compound; symmetry; case; functional; remark; result
Al₃YN₄; Cm, monoclinic; for T = 600 K; r2SCAN; -; "median free path of the heat carriers 22 nm; median speed of heat-carrying phonons 3.9 km s⁻¹; median heat-carrier lifetime 5.7 ps"
MnFeGaO4; Imma; at 600 K; r²SCAN+U; -; "size of cubic forces relative to harmonic forces in per cent for classical thermal motion 23; percentage of the inverse lifetime of heat-carrying phonons due to four-phonon collisions 8; percentage contribution of tunneling to thermal conductivity 9"
La₂TeO₆ (lanthanum orthotellurate); P2₁2₁2₁, orthorhombic; -; r2SCAN; signs depend on the cell's orientation; second-order NLO tensor element d14 -0.17 pm/V
T-yttrium orthotantalate; -; conduction-band electrons; r²SCAN with spin–orbit coupling; -; "thermopower at 600 K for a doping level of 1e+18 cm⁻³ -784 μV/K; thermopower at 600 K for a doping level of 1e+19 cm⁻³ -585 μV/K; thermopower at 600 K for a doping level of 1e+20 cm⁻³ -387 μV/K; thermopower at 600 K for a doping level of 1e+21 cm⁻³ -188 μV/K"